Simulation summary

We ran DFT-PBE on a sheet of CaH2O2 (-3% biaxial strain in its plane) and found that its height between the outermost atoms is 4.295 Å, its shortest distance from Ca to its first shell of neighbours is 2.350 Å and its longest distance from Ca to its first shell of neighbours is 2.350 Å.